We ran transition-state theory on ωB97M-V//PBE0-D3(BJ) with Lindemann falloff on the gas-phase reaction Rh(EtCp)(chd) → Rh(cyclo[CH2CHCHCHCHCH]) + cyclo[C(CH2CH3)CHCH2CHCH] (chd: 1,3-cyclohexadiene) (remark: this method missed its lab check on main-group rates; the saddle lies below the separated products; a ground state's spin is unsure; a bond opens before this saddle, over an unknown barrier) and found that its log k upper limit (base 10, k in s⁻¹) at 300 °C and 100 Pa N<sub>2</sub> is -15.7.
We ran a collision-limit estimate on r2SCAN-D4//PBE0-D3(BJ) with Lindemann falloff on the gas-phase reaction SiCl3N(C(CH3)(NCH(CH3)2))(CH(CH3)2) → SiCl3N(C(CH3)(NCHCH3))(CH(CH3)2) + CH3 (remark: not checked against measurements) and found that its log k upper limit (base 10, k in s⁻¹) at 300 °C and 100 Pa N<sub>2</sub> is -5.4.
When the gas-phase reaction AlH2(CH3) → AlH(CH3) + H is calculated with a collision-limit estimate on ωB97M(2)//PBE0-D3(BJ) with Lindemann falloff (remark: not checked against measurements), the log k upper limit (base 10, k in s⁻¹) at 300 °C and 100 Pa N<sub>2</sub> is -16.2.
When the gas-phase reaction MoHCp(CO)3 → MoH(CO)3 + Cp is calculated with a collision-limit estimate on CCSD(T)//PBE0-D3(BJ) with Lindemann falloff (remark: not checked against measurements), the log k upper limit (base 10, k in s⁻¹) at 300 °C and 100 Pa N<sub>2</sub> is -26.2.
When the gas-phase reaction SiClI3 → SiClI2 + I is calculated with a collision-limit estimate on ωB97M-V//PBE0-D3(BJ) with Lindemann falloff (remark: not checked against measurements), the log k upper limit (base 10, k in s⁻¹) at 300 °C and 100 Pa N<sub>2</sub> is -9.3.
When the gas-phase reaction Al(CH3O)(CH3)2 → Al(CH3O)(CH3) + CH3 is calculated with a collision-limit estimate on ωB97M(2)//PBE0-D3(BJ) with Lindemann falloff (remark: not checked against measurements), the log k upper limit (base 10, k in s⁻¹) at 300 °C and 100 Pa N<sub>2</sub> is -14.1.
We ran a collision-limit estimate on ωB97M-V//PBE0-D3(BJ) with Lindemann falloff on the gas-phase reaction Al(N(CH3)2)2Br → Al(N(CH3)2)(CH3N)Br + CH3 (remark: not checked against measurements) and found that its log k upper limit (base 10, k in s⁻¹) at 300 °C and 100 Pa N<sub>2</sub> is -13.2.
We ran a collision-limit estimate on CCSD(T)//PBE0-D3(BJ) with Lindemann falloff on the gas-phase reaction CH2CHCHO → CH2CHCO + H (remark: not checked against measurements) and found that its log k upper limit (base 10, k in s⁻¹) at 300 °C and 100 Pa N<sub>2</sub> is -17.6.
We ran a collision-limit estimate on r2SCAN-D4//PBE0-D3(BJ) with Lindemann falloff on the gas-phase reaction SiBr3I → SiBr3 + I (remark: not checked against measurements) and found that its log k upper limit (base 10, k in s⁻¹) at 300 °C and 100 Pa N<sub>2</sub> is -9.0.
We ran a collision-limit estimate on ωB97M-V//PBE0-D3(BJ) with Lindemann falloff on the gas-phase reaction Al(N(CH3)2)2(iPr-amd) → Al(N(CH3)2)(iPr-amd) + N(CH3)2 (iPr-amd: N,N'-diisopropylacetamidinate) (remark: not checked against measurements) and found that its log k upper limit (base 10, k in s⁻¹) at 300 °C and 100 Pa N<sub>2</sub> is -17.0.
We ran a collision-limit estimate on r2SCAN-D4//PBE0-D3(BJ) with Lindemann falloff on the gas-phase reaction CH2CHCHCHCCH → CH2CHCHCCCH + H (remark: not checked against measurements) and found that its log k upper limit (base 10, k in s⁻¹) at 300 °C and 100 Pa N<sub>2</sub> is -17.8.
When the gas-phase reaction Ru(CO)5 → Ru(CO)4 + CO is calculated with a collision-limit estimate on ωB97M(2)//PBE0-D3(BJ) with Lindemann falloff (remark: not checked against measurements), the log k upper limit (base 10, k in s⁻¹) at 300 °C and 100 Pa N<sub>2</sub> is 4.5.
When the gas-phase reaction C2H6 → C2H5 + H is calculated with a collision-limit estimate on PBE0-D3(BJ) with Lindemann falloff (remark: not checked against measurements), the log k upper limit (base 10, k in s⁻¹) at 300 °C and 100 Pa N<sub>2</sub> is -19.7.
When the gas-phase reaction Ta((CH3)3CN)(N(CH3)2)3 → Ta(N(CH3)2)3 + (CH3)3CN is calculated with a collision-limit estimate on ωB97M-V//PBE0-D3(BJ) with Lindemann falloff (remark: not checked against measurements; a species has a lower, rearranged form; the products need a change of spin), the log k upper limit (base 10, k in s⁻¹) at 300 °C and 100 Pa N<sub>2</sub> is -33.2.
We ran a collision-limit estimate on ωB97M(2)//PBE0-D3(BJ) with Lindemann falloff on the gas-phase reaction Al(CH3CH(CH3)O)(C2H5)2 → Al(CH3CH(CH3)O)(C2H5) + C2H5 (remark: not checked against measurements) and found that its log k upper limit (base 10, k in s⁻¹) at 300 °C and 100 Pa N<sub>2</sub> is -9.3.
We ran a collision-limit estimate on PBE0-D3(BJ) with Lindemann falloff on the gas-phase reaction MoOBr2 → MoBr2 + O (remark: not checked against measurements) and found that its log k upper limit (base 10, k in s⁻¹) at 300 °C and 100 Pa N<sub>2</sub> is -42.1.
When the gas-phase reaction Cu(hfac)(vtms) → Cu(vtms) + hfac (hfac: hexafluoroacetylacetonate, vtms: vinyltrimethylsilane, SiC5H12) is calculated with a collision-limit estimate on PBE0-D3(BJ) with Lindemann falloff (remark: not checked against measurements), the log k upper limit (base 10, k in s⁻¹) at 300 °C and 100 Pa N<sub>2</sub> is -22.6.
When the gas-phase reaction Al(N(CH3)2)2(dmap) → Al(N(CH3)2)2 + dmap (dmap: 1-dimethylamino-2-propoxide) is calculated with a collision-limit estimate on CCSD(T)//PBE0-D3(BJ) with Lindemann falloff (remark: not checked against measurements), the log k upper limit (base 10, k in s⁻¹) at 300 °C and 100 Pa N<sub>2</sub> is -31.3.
We ran a collision-limit estimate on PBE0-D3(BJ) with Lindemann falloff on the gas-phase reaction CH3CHCHN(CH3)CH3 → CH3N(CH3)CHCHCH2 + H (remark: not checked against measurements) and found that its log k upper limit (base 10, k in s⁻¹) at 300 °C and 100 Pa N<sub>2</sub> is -13.7.
When the gas-phase reaction CH3CHNH → CH2CHNH + H is calculated with a collision-limit estimate on ωB97M-V//PBE0-D3(BJ) with Lindemann falloff (remark: not checked against measurements), the log k upper limit (base 10, k in s⁻¹) at 300 °C and 100 Pa N<sub>2</sub> is -18.3.
We ran a collision-limit estimate on PBE0-D3(BJ) with Lindemann falloff on the gas-phase reaction Al(CH3CH(CH2)CH3)2(CH2CHCH2) → Al(CH3CH(CH2)CH3)(CH2CHCH2) + CH3CH(CH2)CH3 (remark: not checked against measurements) and found that its log k upper limit (base 10, k in s⁻¹) at 300 °C and 100 Pa N<sub>2</sub> is -6.2.
We ran a collision-limit estimate on PBE0-D3(BJ) with Lindemann falloff on the gas-phase reaction Si(CH3)3(N(C(CH3)(NCH3))(CH3)) → Si(CH3)3(N(C(CH3)(N))(CH3)) + CH3 (remark: not checked against measurements) and found that its log k upper limit (base 10, k in s⁻¹) at 300 °C and 100 Pa N<sub>2</sub> is -9.9.
When the gas-phase reaction HfCl4 → HfCl3 + Cl is calculated with a collision-limit estimate on ωB97M(2)//PBE0-D3(BJ) with Lindemann falloff (remark: not checked against measurements), the log k upper limit (base 10, k in s⁻¹) at 300 °C and 100 Pa N<sub>2</sub> is -28.6.
We ran a collision-limit estimate on PBE0-D3(BJ) with Lindemann falloff on the gas-phase reaction CH3CH(CH3)NCHCHNC(CH2)CH3 → CH3C(CH2)NCHCHNC(CH3)CH3 + H (remark: not checked against measurements) and found that its log k upper limit (base 10, k in s⁻¹) at 300 °C and 100 Pa N<sub>2</sub> is -10.1.
When the gas-phase reaction cyclo[CH(CH2CH3)CH2CH2CH2CH2] → cyclo[CH2CH2CH2CH2CH] + C2H5 is calculated with a collision-limit estimate on CCSD(T)//PBE0-D3(BJ) with Lindemann falloff (remark: not checked against measurements), the log k upper limit (base 10, k in s⁻¹) at 300 °C and 100 Pa N<sub>2</sub> is -12.1.
When the gas-phase reaction Nb((CH3)3CN)(N(CH3)2)3 → Nb(N(CH3)2)3 + (CH3)3CN is calculated with a collision-limit estimate on r2SCAN-D4//PBE0-D3(BJ) with Lindemann falloff (remark: not checked against measurements; a species has a lower, rearranged form), the log k upper limit (base 10, k in s⁻¹) at 300 °C and 100 Pa N<sub>2</sub> is -27.3.
When the gas-phase reaction cod → cyclo[CCH2CH2CHCHCH2CH2CH] + H (cod: 1,5-cyclooctadiene) is calculated with a collision-limit estimate on r2SCAN-D4//PBE0-D3(BJ) with Lindemann falloff (remark: not checked against measurements), the log k upper limit (base 10, k in s⁻¹) at 300 °C and 100 Pa N<sub>2</sub> is -19.9.
We ran a collision-limit estimate on CCSD(T)//PBE0-D3(BJ) with Lindemann falloff on the gas-phase reaction WOF → WO + F (remark: not checked against measurements; spin-orbit coupling is treated only roughly; a ground state's spin is unsure) and found that its log k upper limit (base 10, k in s⁻¹) at 300 °C and 100 Pa N<sub>2</sub> is -40.6.
We ran transition-state theory on r2SCAN-D4//PBE0-D3(BJ) with Lindemann falloff on the gas-phase reaction Hf(N(CH3)2)4 → Hf(CH3NCH2)(N(CH3)2)2 + HN(CH3)2 (remark: the same calculation in ωB97M-V missed its lab check on main-group rates; the saddle lies below the separated products) and found that its log k upper limit (base 10, k in s⁻¹) at 300 °C and 100 Pa N<sub>2</sub> is -4.0.
We ran a collision-limit estimate on PBE0-D3(BJ) with Lindemann falloff on the gas-phase reaction BH2N(C(CH3)(NCH3))(CH3) → BHN(C(CH3)(NCH3))(CH3) + H (remark: not checked against measurements) and found that its log k upper limit (base 10, k in s⁻¹) at 300 °C and 100 Pa N<sub>2</sub> is -14.5.
We ran a collision-limit estimate on ωB97M-V//PBE0-D3(BJ) with Lindemann falloff on the gas-phase reaction Mo(CH2CHCHCH2)3 → Mo(CH2CHCHCH2)2 + CH2CHCHCH2 (remark: not checked against measurements; unsure, as CCSD(T) disagrees; a ground state's spin is unsure; the products need a change of spin) and found that its log k upper limit (base 10, k in s⁻¹) at 300 °C and 100 Pa N<sub>2</sub> is 6.0.
When the gas-phase reaction Al(CH3O)I2 → Al(CH3O)I + I is calculated with a collision-limit estimate on PBE0-D3(BJ) with Lindemann falloff (remark: not checked against measurements), the log k upper limit (base 10, k in s⁻¹) at 300 °C and 100 Pa N<sub>2</sub> is -12.8.